Simulation summary

r2SCAN run on SrV3O8 (space group C2/m), (110) surface, 9.3 Å film finished: mean distance to the closest neighbouring atom = 1.750 Å, vertical distance between the film's topmost and bottommost nuclei = 7.377 Å, smallest interatomic separation = 1.597 Å
PBEsol run on orthorhombic Pd2Ni3GeSi3 (010) surface (space group Amm2), 16.1 Å thick film finished: mean distance to the closest neighbouring atom = 2.366 Å, vertical distance between the film's topmost and bottommost nuclei = 15.10 Å, smallest interatomic separation = 2.236 Å
r2SCAN run on CdSbO2Cl (space group P21/m), (010) surface, 8.0 Å film finished: mean distance to the closest neighbouring atom = 2.140 Å, vertical distance between the film's topmost and bottommost nuclei = 6.547 Å, smallest interatomic separation = 1.958 Å
r2SCAN run on monoclinic CaSc2Zn9 (100) surface (space group C2/m), 12.8 Å thick film finished: mean distance to the closest neighbouring atom = 2.650 Å, vertical distance between the film's topmost and bottommost nuclei = 11.34 Å, smallest interatomic separation = 2.492 Å
r2SCAN run on monoclinic Zr5NO2 (110) surface (space group C2/c), 9.8 Å thick film finished: mean distance to the closest neighbouring atom = 2.175 Å, vertical distance between the film's topmost and bottommost nuclei = 8.897 Å, smallest interatomic separation = 2.070 Å
HSE06 run on monoclinic Y2OS2 (001) surface (space group P21/c), 10.1 Å thick film finished: mean distance to the closest neighbouring atom = 2.383 Å, vertical distance between the film's topmost and bottommost nuclei = 9.646 Å, smallest interatomic separation = 2.145 Å
r2SCAN run on padmaite (PdBiSe), (001) surface, 6.4 Å thick film finished: mean distance to the closest neighbouring atom = 2.580 Å, vertical distance between the film's topmost and bottommost nuclei = 5.442 Å, smallest interatomic separation = 2.450 Å
r2SCAN run on monoclinic Ti2NiAs (010) surface (space group P21/m), 5.4 Å thick film finished: mean distance to the closest neighbouring atom = 2.405 Å, vertical distance between the film's topmost and bottommost nuclei = 4.046 Å, smallest interatomic separation = 2.334 Å
PBEsol run on monoclinic BiGaSe3 (010) surface (space group P21/m), 15.6 Å thick film finished: mean distance to the closest neighbouring atom = 2.528 Å, vertical distance between the film's topmost and bottommost nuclei = 14.15 Å, smallest interatomic separation = 2.335 Å
r2SCAN run on tetragonal La2SbTe3 (100) surface (space group P4/nmm), 8.8 Å thick film finished: mean distance to the closest neighbouring atom = 3.120 Å, vertical distance between the film's topmost and bottommost nuclei = 7.275 Å, smallest interatomic separation = 2.957 Å
r2SCAN run on tetragonal Ag4TeSe5 (110) surface (space group I4/m), 18.5 Å thick film finished: mean distance to the closest neighbouring atom = 2.715 Å, vertical distance between the film's topmost and bottommost nuclei = 17.23 Å, smallest interatomic separation = 2.617 Å
r2SCAN run on hexagonal Ca3CuIn3Si2 (10-10) surface (space group P-62m), 12.5 Å thick film finished: mean distance to the closest neighbouring atom = 2.832 Å, vertical distance between the film's topmost and bottommost nuclei = 11.38 Å, smallest interatomic separation = 2.697 Å
r2SCAN run on tetragonal Zr4TaC4 (100) surface (space group I4/m), 14.5 Å thick film finished: mean distance to the closest neighbouring atom = 2.181 Å, vertical distance between the film's topmost and bottommost nuclei = 13.80 Å, smallest interatomic separation = 2.016 Å
PBEsol run on rhombohedral CsInBr3 (10-10) surface (space group R-3), 9.4 Å thick film finished: mean distance to the closest neighbouring atom = 2.845 Å, vertical distance between the film's topmost and bottommost nuclei = 8.491 Å, smallest interatomic separation = 2.575 Å
PBEsol run on Heusler GdPd2In (110) surface, 7.1 Å thick film finished: mean distance to the closest neighbouring atom = 2.792 Å, vertical distance between the film's topmost and bottommost nuclei = 4.992 Å, smallest interatomic separation = 2.722 Å
r2SCAN run on monoclinic Ag3Al7 (110) surface (space group C2/m), 8.7 Å thick film finished: mean distance to the closest neighbouring atom = 2.723 Å, vertical distance between the film's topmost and bottommost nuclei = 7.666 Å, smallest interatomic separation = 2.694 Å